Calculated properties

PBEsol predicts that Ta4C3N [Fmm2] (under +2.25% shear between [100] and [010]) has a mean NN distance of 2.215 angstrom, a shortest center-to-vertex distance in the N coordination polyhedron of 2.216 angstrom and a first-shell N bond distance (max.) of 2.267 angstrom.

PBE gives InGa2AlO6 [R3] (-1.5% biaxial strain in the (0001) plane, other dimensions held) a mean NN distance of 1.933 angstrom, a shortest center-to-vertex distance in the In coordination polyhedron of 2.080 angstrom and a first-shell In bond distance (max.) of 2.278 angstrom.

PBEsol gives RbH8ScN4 [P4/n] (lattice fixed to that of RbH8AlN4) a mean NN distance of 1.243 angstrom and a mean distance d_avg of the 4 nearest atoms from the Sc site of 2.063 angstrom.

PBE+D3(BJ) gives MoW3S2Se6 [Pm] (+4.5% [010] uniaxial strain, lateral dimensions fixed) a mean NN distance of 2.471 angstrom, a shortest center-to-vertex distance in the Mo coordination polyhedron of 2.406 angstrom and a first-shell Mo bond distance (max.) of 2.553 angstrom.

PBEsol gives HfZrO4 (hafnium zirconate) [I-4m2] (lattice fixed to that of HfTiO4) a mean NN distance of 1.987 angstrom and a mean distance d_avg of the 6 nearest atoms from the Zr site of 2.024 angstrom.

PBE predicts that a sheet of SnI2 (tin diiodide) (lattice fixed to that of PbI2) has a mean NN distance of 3.237 angstrom, an out-of-plane distance between the outermost atoms of 3.591 angstrom and a mean distance d_avg of the 6 nearest atoms from the Sn site of 3.237 angstrom.

PBE predicts that W4Ta3 [R3] (under +1.5% shear between [1-100] and [11-20]) has a mean NN distance of 2.755 angstrom, a shortest center-to-vertex distance in the Ta coordination polyhedron of 2.743 angstrom and a first-shell Ta bond distance (max.) of 3.289 angstrom.

r2SCAN predicts that thortveitite-type manganese(II) pyrovanadate (+3% equibiaxial strain in (100), other strain components zero) has a mean NN distance of 1.815 angstrom and a shortest center-to-vertex distance in the Mn coordination polyhedron of 2.119 angstrom.